Calculated properties

TiNiGe in R3m, no. 160
functional: r²SCAN
theoretical density: 6.85 g/cm³
ΔE vs. competing phases: 34 meV per atom
electronic DOS g(E_F): 0.09 per eV per atom
experiment: TiNiGe (NiTiSi type, Pnma): density = 7.11 g/cm³ (293 K, X-ray density, X-ray diffraction)

Mn9Fe in P4/mmm, no. 123
functional: r²SCAN
G-modulus: 38 GPa
elastic modulus (E): 97 GPa

La3Au5Si2 in C2/m, no. 12, NSP calculation
functional: r²SCAN
volume: 23.2 A^3/atom

BiRuTcO6 in P-31c, no. 163
functional: r²SCAN
bulk modulus B_0: 146 GPa

V3WTe7Se in R3m, no. 160
functional: r2SCAN+rVV10
theoretical density: 7.15 g/cm³
ΔE vs. competing phases: 128 meV per atom
E_coh per atom: 3.97 eV per atom
electronic DOS g(E_F): 0.11 per eV per atom

spinel ZnFeCrO4 in Imma, no. 74
functional: the RPA on the volume (on r2SCAN's orbitals)
volume in the random-phase approximation: 10.61 A^3/atom

FeCo3Ni2 in P-62m, no. 189, double counting: fixed, bands: r2scan, kelvin: 600
functional: r2SCAN+DMFT at 600 K with a fixed double counting, paramagnetic
paramagnetic DMFT band gap: 0.0 eV
maximum single-axis long-lived local moment of the paramagnetic phase from DMFT: 2.10 μ_B
largest unscreened (instantaneous) local moment along one axis within DMFT: 2.50 μ_B

BeInAlSiN4 in Pc, no. 7
functional: HSE06
formation energy: -0.95 eV per atom

BiW2O7 in P2/c, no. 13
functional: r2SCAN+U
theoretical density: 8.59 g/cm³
ΔE vs. competing phases: 36 meV per atom
electronic DOS g(E_F): 0.13 per eV per atom

PbI2 (lead iodide) in Fm-3m, no. 225
functional: the relaxation of a second structure type (r2SCAN)
change in DFT band gap on going to the rutile structure: 0.35 eV
volume difference of the rutile phase relative to the original structure: 12.8 %

CaCl2F8 in I422, no. 97
functional: r²SCAN
volume: 14.4 A^3/atom

TiSi2 (titanium disilicide) in I41/amd, no. 141, NSP calculation
functional: r²SCAN
theoretical density: 4.07 g/cm³
E_coh per atom: 5.22 eV per atom
electronic DOS g(E_F): 0.277 per eV per atom
experiment: TiSi2 (Fddd): density = 4.13 g/cm³ (pycnometry)

GaAl2V3O12 in P-1, no. 2
functional: HSE06
elastic modulus E at the HSE06 level: 154 GPa
G-modulus: 60 GPa
elastic bulk modulus: 122 GPa
modulus of rigidity for the most compliant shear plane and direction: 46.9 GPa

VFeAu in P4/nmm, no. 129
functional: PBEsol
formation energy: -0.02 eV per atom

Co3In3P4 in P21/m, no. 11
functional: r2SCAN+rVV10
theoretical density: 6.47 g/cm³
ΔE vs. competing phases: 117 meV per atom
E_coh per atom: 3.98 eV per atom
electronic DOS g(E_F): 0.41 per eV per atom

Ti2O3(SO4) in C2, no. 5
functional: r2SCAN+rVV10
theoretical density: 3.65 g/cm³
ΔE vs. competing phases: 72 meV per atom
E_coh per atom: 5.82 eV per atom

SbS2F6 in P21/c, no. 14
functional: HSE06
calculated minimum vertical gap between the valence and conduction bands: 3.19 eV

NaFe4N4 in I4/m
functional: r²SCAN
formation energy: -0.17 eV per atom

SrAl12O19 (strontium hexaaluminate) in P63/mmc, no. 194, (10-13) face
functional: r²SCAN
remark: may be polar
surface energy γ: 2.36 J/m2

(112) NaBaPoBr surface in P4/nmm, no. 129
functional: r²SCAN
surface energy γ: 0.35 J/m2

NaNdO2 in I41/amd, no. 141
functional: r2SCAN+rVV10
volume: 15.2 A^3/atom

Mn3Ni24Ge4Sb in Pm-3m, (111) surface
functional: r²SCAN
surface energy γ: 1.77 J/m2

GeSi2O6 in C2, no. 5
functional: r²SCAN
optical dielectric constant calculated with r2SCAN: 2.54

VPd5Te2 in I4/mmm, no. 139
functional: PBEsol
largest atomic magnetic moment: 1.05 μ_B
magnetization: 0.00 T
magnitude of the spin polarization at the Fermi level: 0.00 %
energy by which FM order is favored over the best competing order: -8 meV per magnetic atom

TaVC2 in R-3m, no. 166
functional: r²SCAN
magnetic moment: 0.00 μB per atom

SbB2O2F5 in P1, no. 1
functional: r2SCAN+rVV10
magnetic moment: 0.00 μB per atom

RhIrAl2 in P4/mmm, (101) surface
functional: r²SCAN
surface energy γ: 2.38 J/m2

LiScMg2Cr4Si4 in P4/nmm
functional: r²SCAN
largest atomic magnetic moment: 2.82 μ_B
magnetization: 0.00 T
magnitude of the spin polarization at the Fermi level: 0.00 %
energy by which FM order is favored over the best competing order: -207 meV per magnetic atom

Hf3W6Si10O35 in C2, no. 5
functional: r2SCAN+U
formation energy: -2.76 eV per atom

Ni3Cu3Te in C2/m
functional: r²SCAN
theoretical density: 8.40 g/cm³
ΔE vs. competing phases: 27 meV per atom
E_coh per atom: 4.02 eV per atom
electronic DOS g(E_F): 0.66 per eV per atom

GaMo3O6 in P-1, no. 2
functional: r²SCAN
volume: 12.6 A^3/atom

Ni3Pd5Te in Amm2, no. 38
functional: r²SCAN
magnetic moment: 0.00 μB per atom